First-principles data

Formula & Symmetry & Case & Theory & Remark & Result \\
\hline
ordered HfSe$_{0.75}$S$_{1.25}$ & - & atomically thin sheet, in-plane ε$_{xx}$ = ε$_{yy}$ = -2.4% & SevenNet-0 (machine-learned potential) & - & strain energy E$_s$ 10.90 meV atom⁻¹; avg. in-plane σ$_{2D}$ (tension > 0) -1.915 N/m \\
ordered RuGe$_{0.25}$Si$_{0.75}$ & #146 & (0001) biaxial strain, ε = -3% & PET-OMat-S (machine-learned potential) & - & strain energy E$_s$ 30.30 meV atom⁻¹; ⟨σ$_∥$⟩ (tension positive) -12.25 GPa \\
Sn4S5Se3 & Cm & +3% uniaxial strain along [010] & PET-OMAD-S+D3(BJ) (machine-learned potential) & - & strain energy E$_s$ 5.416 meV atom⁻¹; uniaxial stress (+ tensile, − compressive) 2.618 GPa \\
ferroelectric LiTaO$_3$ & #161 & (0001) biaxial strain, ε = +2.4% & r²SCAN & - & strain energy E$_s$ 8.710 meV atom⁻¹; ⟨σ$_∥$⟩ (tension positive) 5.304 GPa \\
ordered GaP$_{0.4}$As$_{0.6}$ & #119 & -2.4% biaxial strain in (001), no Poisson relaxation & GFN1-xTB (tight binding) & - & strain energy E$_s$ 12.08 meV atom⁻¹; ⟨σ$_∥$⟩ (tension positive) -3.683 GPa \\
A15 Ta$_3$Au & #223 & (110) biaxial strain, ε = -1.5% & SevenNet-0 (machine-learned potential) & - & strain energy E$_s$ 4.627 meV atom⁻¹; ⟨σ$_∥$⟩ (tension positive) -2.753 GPa \\
TiVCl$_6$ & #162 & uniaxially strained by +1.6% along [0001] & PBE+D3(BJ) & doubtful & strain energy E$_s$ 1.308 meV atom⁻¹ \\
Cu2ZnSnSe4 & I-42m & +1.2% biaxial strain in the (001) plane & GGA-PBE & - & strain energy E$_s$ 1.335 meV atom⁻¹; ⟨σ$_∥$⟩ (tension positive) 0.756 GPa \\
MoSeS & #164 & (0001) biaxial strain, ε = +1.6% & PET-OMat-S+D3(BJ) (machine-learned potential) & - & strain energy E$_s$ 7.058 meV atom⁻¹; ⟨σ$_∥$⟩ (tension positive) 3.681 GPa \\
Sc2Ge2O7 & Fd-3m & +1.6% biaxial strain in the (111) plane, other dimensions held & GGA-PBEsol & - & strain energy E$_s$ 7.810 meV atom⁻¹; ⟨σ$_∥$⟩ (tension positive) 7.790 GPa \\
PbSnO$_2$ & - & atomically thin sheet, in-plane ε$_{xx}$ = ε$_{yy}$ = +0.8% & GGA-PBE & - & strain energy E$_s$ 0.786 meV atom⁻¹; avg. in-plane σ$_{2D}$ (tension > 0) 0.475 N/m \\
ordered In$_{0.5}$Al$_{1.5}$O$_3$ & #146 & (10$\bar{1}$0) biaxial strain, ε = -0.75% & GGA-PBEsol & - & strain energy E$_s$ 1.466 meV atom⁻¹; ⟨σ$_∥$⟩ (tension positive) -3.062 GPa \\
BaCo$_2$Bi$_2$O & #123 & -2.25% biaxial strain in (001), no Poisson relaxation & MACE-MPA-0 (machine-learned potential) & - & strain energy E$_s$ 10.88 meV atom⁻¹; ⟨σ$_∥$⟩ (tension positive) -3.233 GPa \\
PdNiGeSi & #31 & (100) biaxial strain, ε = +1% & PET-OMat-S (machine-learned potential) & - & strain energy E$_s$ 0.886 meV atom⁻¹; ⟨σ$_∥$⟩ (tension positive) 1.000 GPa \\
vacancy-ordered double perovskite Rb$_2$PtI$_6$ & - & (001) biaxial strain, ε = +1.5% & PET-MAD-S 1.6+D3(BJ) (machine-learned potential) & - & strain energy E$_s$ 0.998 meV atom⁻¹; ⟨σ$_∥$⟩ (tension positive) 0.250 GPa \\
ordered In$_{0.4}$Ga$_{0.4}$Al$_{0.2}$N & #20 & under uniaxial strain of +1% in the [010] direction, other dimensions fixed & GFN1-xTB (tight binding) & - & strain energy E$_s$ 0.575 meV atom⁻¹; uniaxial stress (+ tensile, − compressive) 1.261 GPa \\